DFT results

Q: What does r2SCAN+rVV10 give for ε-indium(II) selenide in P-6m2?
A: The average volume per atom is 29.4 Å³ per atom.

Task: estimate the r2SCAN+U+rVV10 result for Cu2CdO2 in I41/amd.
Answer: average volume per atom 12.4 Å³ per atom